Relaxed structures from a DFT study of the reaction Rh(cod)(Cp)* → Rh(cod)* + (Cp)* on Rh(211) precovered with 7.9 O per nm²

They can include metastable forms and reference structures, such as a clean host or a free molecule. Learned potentials proposed many of the starting structures, and made any amorphous part.

A slab (O14Rh120), relaxed in rev-vdW-DF2 with the first 60 atoms held:
134
Lattice="13.4753 0 0 -2.6951 13.2031 0 0 0 27.5" pbc="T T F"
Rh 6.738 0 6
Rh -0.27 1.32 6
Rh 6.199 2.641 6
Rh -0.808 3.961 6
Rh 5.66 5.281 6
Rh -1.347 6.601 6
Rh 5.121 7.922 6
Rh -1.887 9.242 6
Rh 4.582 10.562 6
Rh -2.426 11.883 6
Rh 2.156 0.44 6.778
Rh 8.624 1.76 6.778
Rh 1.617 3.081 6.778
Rh 8.085 4.401 6.778
Rh 1.078 5.721 6.778
Rh 7.546 7.042 6.778
Rh 0.539 8.362 6.778
Rh 7.007 9.682 6.778
Rh 0 11.002 6.778
Rh 6.468 12.323 6.778
Rh 11.05 0.88 7.556
Rh 4.043 2.2 7.556
Rh 10.511 3.521 7.556
Rh 3.504 4.841 7.556
Rh 9.972 6.161 7.556
Rh 2.965 7.482 7.556
Rh 9.433 8.802 7.556
Rh 2.426 10.122 7.556
Rh 8.894 11.443 7.556
Rh 1.887 12.763 7.556
Rh 0 0 8.334
Rh 6.468 1.32 8.334
Rh -0.539 2.641 8.334
Rh 5.929 3.961 8.334
Rh -1.078 5.281 8.334
Rh 5.39 6.601 8.334
Rh -1.617 7.922 8.334
Rh 4.851 9.242 8.334
Rh -2.156 10.562 8.334
Rh 4.312 11.883 8.334
Rh 8.894 0.44 9.112
Rh 1.887 1.76 9.112
Rh 8.355 3.081 9.112
Rh 1.347 4.401 9.112
Rh 7.816 5.721 9.112
Rh 0.808 7.042 9.112
Rh 7.277 8.362 9.112
Rh 0.27 9.682 9.112
Rh 6.738 11.002 9.112
Rh -0.269 12.323 9.112
Rh 4.312 0.88 9.89
Rh 10.78 2.2 9.89
Rh 3.773 3.521 9.89
Rh 10.241 4.841 9.89
Rh 3.234 6.161 9.89
Rh 9.702 7.482 9.89
Rh 2.695 8.802 9.89
Rh 9.163 10.122 9.89
Rh 2.156 11.443 9.89
Rh 8.624 12.763 9.89
Rh 13.196 1.319 10.614
Rh 12.66 3.961 10.617
Rh 12.124 6.604 10.617
Rh 11.577 9.241 10.642
Rh 11.042 11.881 10.648
Rh 6.728 -0.001 10.654
Rh 6.185 2.636 10.66
Rh 5.641 5.279 10.669
Rh 5.102 7.918 10.661
Rh 4.571 10.563 10.665
Rh 2.141 0.416 11.437
Rh 8.611 1.758 11.426
Rh 1.601 3.074 11.383
Rh 8.059 4.384 11.411
Rh 1.061 5.725 11.411
Rh 7.531 7.041 11.392
Rh 0.512 8.357 11.42
Rh 6.986 9.68 11.381
Rh -0.006 11.002 11.385
Rh 6.45 12.331 11.408
Rh 11.043 0.875 12.204
Rh 4.026 2.204 12.201
Rh 10.51 3.509 12.174
Rh 3.484 4.836 12.206
Rh 9.94 6.14 12.172
Rh 2.955 7.485 12.193
Rh 9.4 8.815 12.198
Rh 2.398 10.118 12.217
Rh 8.874 11.449 12.186
Rh 1.886 12.759 12.2
Rh 13.46 0.051 12.965
Rh 6.414 1.306 13.041
Rh -0.53 2.649 12.982
Rh 5.862 3.946 13.029
Rh -1.072 5.266 12.973
Rh 11.845 7.871 12.963
Rh 4.775 9.211 13.022
Rh 11.275 10.554 13.012
Rh 4.245 11.888 13.02
Rh 5.301 6.59 13.054
Rh 1.828 1.791 13.682
Rh 1.301 4.357 13.671
Rh 0.714 7.018 13.74
Rh 0.206 9.648 13.724
Rh 6.785 10.983 13.817
Rh -0.341 12.348 13.834
Rh 7.897 5.757 13.855
Rh 7.362 8.378 13.878
Rh 9.027 0.436 14.012
Rh 8.469 3.111 14.047
Rh 9.793 7.498 14.428
Rh 4.222 0.913 14.527
Rh 11.007 2.25 14.533
Rh 10.398 4.969 14.478
O 7.484 1.511 14.65
Rh 3.759 3.532 14.625
O 6.947 4.208 14.634
Rh 3.116 6.135 14.559
O 5.889 9.423 14.636
Rh 9.241 10.055 14.551
O 5.352 12.062 14.623
Rh 8.888 12.727 14.614
O 6.422 6.808 14.653
Rh 2.63 8.778 14.667
O -1.149 10.697 14.675
Rh 2.159 11.44 14.668
O 1.709 7.258 15.443
O 0.825 12.541 15.497
O 10.362 0.693 15.557
O 9.831 3.511 15.565
O 3.305 10.269 15.562
O 9.487 11.375 15.821
O 4.406 2.225 15.859
O 3.789 4.981 15.868
